Computed values

- c-BN, Si–S defect pair (Si_B–S_N), in its lowest form at each charge: HSE06 (remark: the pair may not be bound; not checked against measurements) relaxation volume in charge state +2 with the Fermi level at the valence band maximum 16.6 Å^3, relaxation volume of the defect with charge +2, electron chemical potential at the CBM 17.7 Å^3, biaxial strain coefficient of the formation energy ((001) plane, tensile strain positive) in charge state +2, Fermi energy at the valence-band maximum -653 meV/%, strain derivative of the defect formation energy for uniaxial stress along [110] (tensile strain positive), charge state +2, EF at the VBM, minimum over defect orientations -345 meV/%, max ∂E_form/∂ε for [110] uniaxial stress, tension positive, maximum taken over orientations, charge state q = +2, εF = VBM -314 meV/%
- MoCl4(ads) → MoCl3(ads) + Cl(ads) on Mo(321) at a B precoverage of 16.2 nm⁻², 1.11 nm² cell: optB88-vdW//rev-vdW-DF2 (remark: the same calculation in rev-vdW-DF2 missed its lab check on clean surfaces' barriers; the search may have missed a lower arrangement of the layer) apparent activation energy relative to the gas-phase reactant -3.63 eV, change in apparent activation energy relative to the clean surface, both measured from the gas phase 2.20 eV
- the aqueous cleavage of the W-O bond of WO2(OH)-OWO2OH (a cluster model of WO3) by HF with H3O⁺, 3 further explicit waters, etchant at 1 mol/L, its parts already together, a path on which the metal first binds the new group: ωB97M-V/SMD//B3LYP-D4 (remark: this method missed its lab check; no saddle was found, so a constrained structure stands in for it; includes the metal's uptake of water; the metal may hold too few waters; forms with a further bridge, which can be much lower, were left out) electronic energy of the second saddle point (W-O breaking) relative to the separated-reactant asymptote -100.6 kJ mol⁻¹
- HI adsorbate on Pt(111): RPBE//rev-vdW-DF2 (remark: the same calculation in rev-vdW-DF2 missed its lab check; some starts fell apart, so it may be short-lived) adsorption energy E_ads (negative = bound) -0.09 eV
- In-Ga-O in the amorphous phase (In:Ga at. ratio 1:2), Ga atom (neighbours O at 1.83, 1.84 and 1.86 Å; H at 1.63 Å; nearest metal Ga at 2.84 Å; 1.63 Å from the defect) at an O vacancy holding one H (charge +1; as H on metal; the missing O was bonded to 2 In and 2 Ga; nearest metals Ga at 1.9 Å, In at 2.1 Å, In at 2.3 Å, Ga at 2.5 Å and Ga at 3.7 Å): r2SCAN ΔSCF (remark: not checked against measurements; a learned potential made the glass; the structure isn't a minimum in HSE06; without the cell's charged background, about 0.2 eV higher per unit of positive charge) Ga 2p binding energy relative to the average for gallium in the defect-free film 0.27 eV
- Ga-Zn-O in the amorphous phase (Ga:Zn at. ratio 1:5), Zn atom (bonded to 3 O at 1.80 to 2.03 Å), defect-free, quenched sample 3: HSE06 on r2SCAN geometries (remark: such values missed their lab check; a learned potential made the glass; the sign means little, as η is near 1) ⁶⁷Zn NMR quadrupolar coupling parameter C_Q -50.8 MHz
- Ge(111) surface with each topmost Ge atom bonded to one H atom, etch step (*Ge)GeH3 → *GeH + GeH2(g) (GeH2 leaving; once the site has reacted with 2 H2), 1.25 nm² cell: r2SCAN+rVV10 (remark: the saddle covers only part of the step) zero-point correction to the activation barrier -0.07 eV
- atomic N (one atom) on free-standing graphene with a single-ring hexavacancy lined by 6 O atoms in place of its rim carbons, at the transition state for passing through: r2SCAN+rVV10 (remark: bonds of the sheet break open) vertical distance from the central plane of the sheet 0.58 Å, Bader charge q on the N atom -1.41 e, magnetic moment in the PAW sphere of N 0.00 μB, closest N···C contact distance between guest and sheet 1.30 Å, maximum displacement magnitude u_max among sheet atoms 1.44 Å, sheet deformation energy 6.00 eV
- amorphous phase of Y2Si2O7, reaction Si-O + NH3 → Si-NH2 + H-O of one molecule with one Si-O bond, at one 1.61 Å bond picked for a low transition state, with the attacked Si bonded to 4 O, and the leaving O to 1 Si and 2 Y at angles of 88° and 141° to the bond: r2SCAN+rVV10 (remark: barely checked against measurements; a learned potential made the glass; other bonds change too; probably about 0.2 eV too low, to judge by coupled cluster on molecules; the search is unsure in glasses with a metal; the highest of 2 saddles; the attacked bond doesn't fully break) ΔE‡ (relative to the separated gas molecule and glass) 0.35 eV
- In-Zn-O in the amorphous phase (In:Zn at. ratio 1:2), Zn atom (bonded to 4 O; 2.80 Å from the defect) at an O vacancy (charge +2; the missing O was bonded to 2 In and 2 Zn; nearest metals Zn at 2.1 Å, Zn at 2.3 Å, In at 2.4 Å, In at 2.4 Å and Zn at 2.8 Å): r2SCAN (remark: not checked against measurements; a learned potential made the glass; includes a lasting rearrangement of the glass; without the cell's charged background, about 0.2 eV higher per unit of positive charge; with the core hole its sign may differ) initial-state Zn 1s core-level shift (CLS) from the mean Zn binding energy in the defect-free film 0.23 eV, initial-state contribution to the Zn 1s binding energy shift, referenced to the same atom with no defect present 0.49 eV
- a bilayer of GaSe-type In2SeTe (Se-In-In-Te from the bottom) in AbbA BaaB stacking, sites lettered from the bottom, anions in capitals: r2SCAN+rVV10 van der Waals gap (distance between facing atomic planes) 3.294 Å, interlayer C-mode frequency (rigid-layer approximation) 11.3 cm⁻¹, rigid-layer breathing mode frequency 21.8 cm⁻¹
- a shorted capacitor of polar (Pca21) Hf0.5Zr0.5O2 (001) between Mo(110) electrodes, 8 cation planes thick, ordered alloy, bcc Mo strained to fit the film, abrupt single-domain model, polarization counted from cubic fluorite, with 1/6 O removed for each outermost cation at its top interface, polarized toward the top interface: r2SCAN+rVV10 (remark: not checked against measurements) change in conduction band offset at the top electrode relative to the stoichiometric interface 0.13 eV
- bare, unpassivated NiSi(010) (space group No. 62, Pnma setting, b shortest), N atom (in C8H24N4Ta; bonded to 2 C and Ta, and to Ni of the surface) of reacted Ta(NMe2)5 (split into C8H24N4Ta (on Ni and Si) and C2H6N (on Ni and Si)), coverage 0.44 per nm²: r2SCAN on r2SCAN+rVV10 geometries (remark: the thin slab distorts; the surface is metastable, as it has a lower form; other products may be lower) N Bader charge (ground state) -1.22 e, final-state partial charge on N from Bader analysis, including the charge of the core hole -1.18 e, core-hole-induced increase in the adsorbate's Bader electron count (overestimates CT) 0.70
- α-Ga2O3 (R-3c) doped with Ce on 6.25% of the Ga sites (2.6×10²¹ cm⁻³), periodic array of neutral dopants, at the undoped r2SCAN lattice, no spin-orbit coupling: HSE06 on r2SCAN geometries (remark: not checked against measurements; the valence band edge is ill-defined) calculated mean height above the valence band edge of the minority-spin impurity band in the forbidden gap 0.20 eV, calculated lower edge of the spin-down (minority) in-gap impurity band relative to EV 0.00 eV, calculated top of the minority-spin in-gap impurity band relative to the VBM 0.32 eV, electron filling of the in-gap impurity band (minority spin) 100 %, Ce-projected weight of the in-gap impurity band (minority spin) 7 %, fraction of the minority-spin in-gap impurity band localized on the nearest neighbors of Ce 49 %
- cassiterite (SnO2), substitutional Ca impurity at the Sn site (Ca_Sn), charge -1, spin 1/2, about Cs symmetry, nucleus: Sn with 6 O at 1.99 to 2.12 Å, 2.12 Å from the atom with the most spin: HSE06 (remark: the isotropic part lacks core polarization) Fermi contact term of the ¹¹⁹Sn hyperfine interaction 138 MHz, ¹¹⁹Sn dipolar hyperfine coupling T (A∥ = a_iso + 2T) 5.02 MHz
- Si–Si scission by aqueous NH4⁺/HF2⁻ in Si(SiH3)2F-SiH3 (Si cluster model), 3 further explicit waters, etchant at 1 mol/L, its parts already together, associative path: ωB97M-V/SMD//B3LYP-D4 (remark: this method missed its lab check; no saddle was found, so a constrained structure stands in for it) free energy of TS1 (Si–F formation with H transfer) relative to the isolated reactants at 25 °C 50.4 kJ mol⁻¹
- Pt on Si's site near the interface of SiO2 on Si0.75Ge0.25(001) strained to Si, 3.4 Å into the Si0.75Ge0.25 from interface 1: r2SCAN (remark: one site in one model; one charge is only metastable) E(+1/0) − EV, with EV of Si0.75Ge0.25 -0.31 eV, E(-1/-2) − EV, with EV of Si0.75Ge0.25 0.80 eV
- In-Ga-O in the amorphous phase (In:Ga at. ratio 3:1), O atom (bonded to 2 In and 1 Ga; 3.62 Å from the defect) at interstitial H (charge -1; as H on metal; nearest metals In at 1.9 Å, In at 1.9 Å, In at 2.4 Å, In at 3.1 Å and In at 3.2 Å): HSE06 on r2SCAN geometries (remark: such values missed their lab check; a learned potential made the glass; usually not the lowest form at this charge) nuclear quadrupole coupling constant C_Q of ¹⁷O 5.25 MHz
- MoF5(a) → MoF4(a) + F(a) on Si-terminated Mo3Si(110) predosed to a coverage of 7.4 Cl atoms/nm², 1.35 nm² cell: optB88-vdW//rev-vdW-DF2 (remark: the same calculation in rev-vdW-DF2 missed its lab check on clean surfaces' barriers; the saddle has no imaginary mode on a rigid slab; the layer rearranges into a higher form than its reference, and a lower one may exist; any barrier to entering the layer is left out) apparent activation energy relative to the gas-phase reactant -0.59 eV
- RuAl [Pm-3m], Ti-N pair (Ti on Al's site and interstitial N), CsCl type structure, 108-site supercell, 3.41 Å apart, sharing 2 host neighbours, N beside 2 Al and 4 Ru: r2SCAN excess relaxation volume of the pair over the two separated defects combined 0.0 Å^3, maximum host-atom displacement 0.34 Å, net Bader charge of titanium 1.46 e, shortest Ti-Ru interatomic distance 2.57 Å, Ti off-site displacement 0.06 Å, net Bader charge of nitrogen -1.69 e
- 4H-SiC [P63mc], B on C's site next to Be on Si's site, 4H polytype, charge 0, spin 1/2, on the hexagonal site of Si and the quasi-cubic site of C, about Cs symmetry: r2SCAN on HSE06 geometries (remark: this charge is never the stable one; probably depends on the cell's size) total boron spin population 0.12 electrons, total beryllium spin population 0.01 electrons, total carbon spin population 0.80 electrons, total silicon spin population 0.07 electrons
- attack of aqueous F⁻, accompanied by NH4⁺, that breaks the Si–Si bond of the Si cluster model Si(SiH3)2F-SiH3, 3 further explicit waters, etchant at 1 mol/L, its parts already together, associative path: ωB97M-V/SMD//B3LYP-D4 (remark: this method missed its lab check; B3LYP-D4 and ωB97M-V disagree, so the saddle may be misplaced) overall free-energy barrier ΔG‡ (25 °C, largest climb from the reactants or any earlier minimum) 75.4 kJ mol⁻¹, log10 of the Eyring rate constant per bond (s⁻¹) at 25 °C and 1 M preassociated etchant -0.4
- the aqueous reaction H3PO4 + In(OH)2(OInF2(H2O))(H2O) → P(O)(OH)2(OInF2(H2O)) + In(OH)3(H2O), undissociated molecules at 1 mol/L in pure water, no explicit solvent: r2SCAN-D4/SMD//B3LYP-D4 (remark: checked against only a few measurements) ΔG at 25 °C 8.1 kJ mol⁻¹
- hydroxylated (0001) surface of hexagonal La2O3 with 10.0 OH groups per nm², reaction O-TaCl4* + H2O → O-TaCl3(OH)* + HCl (co-reactant's ligand exchange; following O-H* + TaCl5 → O-TaCl4* + HCl; the grafted Ta is bonded to two O of the surface; one surface proton has also moved), 1.20 nm² cell: transition-state theory on RPBE//r2SCAN+rVV10 (remark: r2SCAN+rVV10 missed its lab check on barriers; a lower path may exist; the saddle may be that of another motion) log10 of the reaction rate per free site in s⁻¹ from the gas at 1 Torr and 100 °C -4.2, log10 of the reaction rate per free site in s⁻¹ from the gas at 1 Torr and 200 °C -2.7, log10 of the reaction rate per free site in s⁻¹ from the gas at 1 Torr and 300 °C -1.8, log10 of the reaction rate per free site in s⁻¹ from the gas at 1 Torr and 400 °C -1.1